Calculated properties

Hf1 Lu1 O6 Sb1 [P-31c] / r2SCANh / ΔHf: -2.9 eV per atom
Cs1 F7 In1 Lu1 [Amm2] / HSE06 / ΔHf: -3.4 eV per atom